Compound & Symmetry & Case & Theory & Remark & E_form [eV] \\
\hline
tetragonal Y2ScInN4 & I4/mmm & neutral Y monovacancy, 32-atom cell, from the pure elements & MACE-MPA-0 (machine-learned potential) & - & 7.7 \\
rhombohedral ordered CdTe0.75Se0.25 & R3m & neutral Cd monovacancy (site 2 of 2), under -3% of biaxial strain in the (111) plane, 32-atom cell, from the pure elements & r2SCAN meta-GGA & doubtful: it includes the strain energy of another functional's geometry & 1.7 \\
CuAl2-type CrSb2 & I4/mcm & neutral Sb monovacancy, 24-atom cell, Cr-rich & AM05 & doubtful: it includes the strain energy of another functional's geometry & 1.7 \\
cubic CsRbZrCl6 & F-43m & neutral Rb monovacancy, 36-atom cell, from the pure elements & DFT (PBEsol) & doubtful: it includes the strain energy of another functional's geometry & 5.4 \\
monoclinic YNbO4 & P2/c & neutral Nb monovacancy, 24-atom cell, from the pure elements & r2SCAN meta-GGA & doubtful: it includes the strain energy of another functional's geometry & 18.0 \\
zinc blende InSb & F-43m & neutral antisite In on the Sb sublattice, 32-atom cell, Sb-rich & PET-OMat-S+D3(BJ) (machine-learned potential) & - & 1.3 \\
tetragonal InAlPSb & P-4m2 & neutral antisite In on the Sb sublattice, 32-atom cell, from the pure elements & DFT (PBEsol) & - & 1.5 \\
MgZnSe2 & P3m1 & neutral Zn vacancy, 36-atom cell, from the pure elements & DFT (PBE) & - & 3.6 \\
trigonal GaBN2 & P3m1 & neutral N monovacancy (next to 3 B and 1 Ga), 36-atom cell, from the pure elements & TPSS & doubtful: it includes the strain energy of another functional's geometry & 3.6 \\
rock salt MgO & - & neutral O monovacancy, 32-atom cell, Mg-rich & DFT-LDA & doubtful: it includes the strain energy of another functional's geometry & 1.3 \\
ZrWN2 & P-6m2 & neutral W vacancy, 32-atom cell, from the pure elements & r2SCAN meta-GGA & doubtful: it includes the strain energy of another functional's geometry & -1.9 \\
monoclinic SnGe4SeTe4 & Cm & neutral antisite Sn on the Ge sublattice (site 1 of 4), 30-atom cell, from the pure elements & MACE-MPA-0 (machine-learned potential) & doubtful: it includes the strain energy of another functional's geometry & -0.2 \\
trigonal TiNbC & P3m1 & neutral N interstitial, 27-atom cell, from the pure elements & optB86b-vdW & doubtful: it includes the strain energy of another functional's geometry & -3.8 \\
monoclinic GaAl2As3 & Cm & neutral As monovacancy (site 1 of 6), 36-atom cell, from the pure elements & PET-OMat-S (machine-learned potential) & - & 3.5 \\
trigonal MgZn2O3 & P3m1 & neutral Zn monovacancy (site 2 of 4), 36-atom cell, from the pure elements & vdW-DF-cx & doubtful: it includes the strain energy of another functional's geometry & 6.2 \\
HfZr2S6 & P-3m1 & neutral Hf vacancy, 36-atom cell, from the pure elements & PET-OMat-S (machine-learned potential) & - & 2.8 \\